Simulation summary

Task: estimate the r2SCAN+SOC result for intermetallic FeBe$_{3}$ (space group P4/mmm, No. 123) (+1.6% uniaxial strain parallel to [110]) (remark: not the ground state).
Answer: total magnetic moment per atom 0.00 μ_B/atom

Task: estimate the rVV10 result for AgAuCl$_{4}$ (silver gold chloride) (space group C2/c, No. 15) ((001)-plane biaxial strain: -1%).
Answer: strain energy E$_{s}$ 0.333 meV atom⁻¹ and average in-plane stress (tensile positive) -0.223 GPa

Task: estimate the PET-OMAD-S+D3(BJ) (machine-learned potential) result for Ag$_{3}$VSSe$_{3}$ (space group R3m, No. 160) (remark: without LO-TO splitting).
Answer: highest phonon wavenumber at q = 0 (without LO–TO splitting) 391 1/cm

Task: estimate the HSE06 hybrid DFT result for SrCaNCl (space group R3m).
Answer: calculated VBM–CBM gap 3.12 eV